Computed values

V5AlC2 (space group Immm)
functional: PET-OMat-S (machine-learned potential)
shear modulus (VRH average): 78.47 GPa
Hill-averaged Young's modulus: 207.5 GPa
ν_VRH: 0.322
aggregate compressional wave velocity V_P: 7.396 km/s
polycrystalline transverse sound velocity: 3.789 km/s
θ_D^el: 558.1 K

WCoRu3 (space group Cm), +0.5% uniaxial strain along [001]
functional: vdW-DF
electronic DOS in a window of about ±0.2 eV centered on the Fermi energy: 1.011 states/eV per atom

Rb2CaMgAs2 (space group P-4m2)
functional: DFT (r2SCAN)
bulk modulus: 26 GPa

ordered Mg0.2Cd0.4Zn0.4O (space group P1), Cm site ordering
functional: hybrid DFT (HSE06)
average volume per atom: 13.6 Å^3/atom

Ag3VSe4 (space group P-42m)
functional: hybrid DFT (HSE06)
calculated bandgap: 0.96 eV

MnCo2Pt9 (space group P4/mmm)
functional: hybrid DFT (HSE06)
average volume per atom: 14.8 Å^3/atom

InCuSc2O4 (space group P-6m2)
functional: LAK
remark: doubtful: it includes the strain energy of another functional's geometry
E_f: -2.74 eV/atom

B2 TiRu (space group Pm-3m), -0.75% uniaxial strain along [111]
functional: hybrid DFT (HSE06)
electronic DOS in a window of about ±0.2 eV centered on the Fermi energy: 0.152 states/eV per atom
mean Fermi speed: 8.627 10⁵ m/s

Na2CrF6 (space group P-3)
functional: DFT (r2SCAN)
largest atomic spin magnetic moment: 1.970 μB

C12H11Cl3CoN6 (space group P-1), P = 2 GPa
functional: rVV10
remark: without LO-TO splitting
ω_max(Γ): 3210 1/cm

Ag2CdCl4 (space group C2/m)
functional: DFT (r2SCAN)
E_f: -0.91 eV/atom

B2 CoFe (space group Pm-3m), +1.6% uniaxial strain along [001]
functional: DFT-PBEsol
electronic DOS in a window of about ±0.2 eV centered on the Fermi energy: 0.828 states/eV per atom
mean Fermi speed: 3.587 10⁵ m/s
degree of spin polarisation around E_F: -62.36 %
largest atomic spin magnetic moment: 2.716 μB
MCA energy (positive for easy-axis anisotropy): 0.019 meV/atom
MAE density (easy axis if positive): 0.271 MJ/m³
observed: unstrained Fe0.5Co0.5 (alloy): magnetic anisotropy constant = -0.0068 MJ/m³ (293 K, K1; composition in %); unstrained CoFe (Pm-3m): ordered moment = 2.9 μB (for Fe)

C10H8Br2Cl2N2Pd (space group P-1)
functional: HISS+SOC
calculated bandgap: 4.64 eV

Zr6ZnSb2 (space group P-62m), P = 3 GPa
functional: DFT (r2SCAN)
electronic DOS in a window of about ±0.2 eV centered on the Fermi energy: 0.528 states/eV per atom

Hg5S2SeTe2 (space group C2/m)
functional: DFT (r2SCAN)
average volume per atom: 24.8 Å^3/atom

Rb2UF6 (space group P-62m)
functional: BEEF-vdW
E_f: -3.47 eV/atom

Sc2SeTe2 (space group R-3m)
functional: rVV10
shear modulus (VRH average): 20.86 GPa
Hill-averaged Young's modulus: 51.87 GPa
elastic constant C11: 80.19 GPa
elastic constant C12: 20.94 GPa
elastic constant C13: 15.05 GPa

Cs2KInF4 (space group Cm)
functional: SCAN
calculated smallest direct gap: 3.737 eV

rhombohedral Al4C3, strained +3.38% in shear between [0001] and [11-20]
functional: DFT-PBEsol
harmonic average of the effective mass of holes over crystal directions: 0.715 m₀
elastic strain energy: 4.305 meV/atom
tangential stress: 3.551 GPa

NaLiSc2S4 (space group P3m1), -3% biaxial strain in the (0001) plane
functional: DFT (r2SCAN)
calculated bandgap: 1.57 eV

tetragonal WO3 (space group P4/ncc), +1.5% uniaxial strain along [001], other dimensions held
functional: DFT-PBEsol
mean nearest-neighbour distance: 1.834 Å
shortest O–X distance (X in the first shell): 1.765 Å
maximum distance from O to its first-shell neighbors: 1.902 Å

Au2RuBr6 (space group R-3)
functional: r2SCAN+rVV10
crystallographic density D_x: 7.059 g/cm³
mean nearest-neighbour distance: 2.557 Å
a: 6.837 Å
unit-cell edge length c: 16.99 Å
mean distance d_avg of the 6 nearest atoms from the Au site: 2.787 Å

BN (space group F-43m)
functional: DFT-PBEsol
conduction-band effective mass: 0.38 m₀

MnFe2MgN (space group P4/mmm)
functional: MACE-MPA-0 (machine-learned potential)
bulk modulus: 132 GPa